Simulation summary

* dissociation step *SiH(CH3)3 → *SiH(CH3)2 + *CH3 on Si/Ir(111) with 7.8 Si atoms per nm² already on the surface, 1.03 nm² surface supercell: harmonic transition-state theory on RPBE//rev-vdW-DF2 (remark: may be too fast, as any rise to the separated fragments isn't counted) log10 γ at 300 °C, γ = reaction probability per gas-surface collision -18.0
* the reaction CH3OH* → CH3O* + H* on Ru(10-15) precovered with 1.2 dmpd per nm², 1.69 nm² cell, dmpd: 2,4-dimethylpentadienyl: harmonic transition-state theory on rev-vdW-DF2 (remark: this method missed its lab check on clean surfaces' barriers; any barrier to entering the layer is left out) log10 of the reactive uptake coefficient at 300 °C, excluding site blocking by the layer 0.0
* CH3CH2I* dissociation to CH3CHI* and H* on Rh(111) with 1.9 preadsorbed methylcyclopentadienyl groups per nm², 1.57 nm² surface supercell: harmonic transition-state theory on rev-vdW-DF2 (remark: this method missed its lab check on clean surfaces' barriers; any barrier to entering the layer is left out; only an estimate, as no saddle converged; further bonds break past the saddle) log10 of the reactive uptake coefficient at 300 °C, excluding site blocking by the layer 0.0
* reaction Mo(CH2CHCH2)Cp(CO)2* → MoCp(CO)2* + CH2CHCH2* on Mo(110) precovered with 9.1 CO per nm², 1.75 nm² surface supercell: harmonic transition-state theory on rev-vdW-DF2 (remark: this method missed its lab check on clean surfaces' barriers; the barrier may be far too high, as the path may not begin at the reactant's lowest pose; any barrier to entering the layer is left out; may be too fast, as any rise to the separated fragments isn't counted) log10 of the reactive uptake coefficient at 300 °C, excluding site blocking by the layer 0.0